First-principles data

Within PET-OMat-S+D3(BJ) (machine-learned potential), ordered Sn0.5Ge0.5O2 (I41/amd) is found to have an elastic stiffness constant C44 of 68.73 GPa, a ν (Hill average) of 0.326, a longitudinal sound speed in the polycrystalline material of 6.737 km/s, a transverse sound velocity vt of the polycrystalline aggregate of 3.426 km/s and an elastic Debye temperature θD of 503.5 K. Hf2CuAs4 (P-4m2) was studied in PET-MAD-S 1.6 (machine-learned potential), where its elastic stiffness constant C44 equals 50.60 GPa, its ν (Hill average) equals 0.295, its longitudinal sound speed in the polycrystalline material equals 4.345 km/s, its transverse sound velocity vt of the polycrystalline aggregate equals 2.344 km/s and its elastic Debye temperature θD equals 295.6 K. Within hybrid DFT (HSE06), SrCaPt6In4 (P6/mmm) is found to have an elastic stiffness constant C44 of 53.27 GPa, a ν (Hill average) of 0.289, a longitudinal sound speed in the polycrystalline material of 4.099 km/s, a transverse sound velocity vt of the polycrystalline aggregate of 2.233 km/s and an elastic Debye temperature θD of 270.1 K. Zr2V2C3N (R-3m) (on the lattice of Ti2V2C3N) was studied in PET-MAD-S 1.6 (machine-learned potential), where its elastic stiffness constant C44 equals 311.2 GPa, its ν (Hill average) equals 0.249, its longitudinal sound speed in the polycrystalline material equals 9.875 km/s, its transverse sound velocity vt of the polycrystalline aggregate equals 5.706 km/s and its elastic Debye temperature θD equals 893.1 K.